## orthorhombic Sr₂ZrHfO₆ (Amm2), under 2 GPa pressure
AM05 results
calculated band gap: 3.49 eV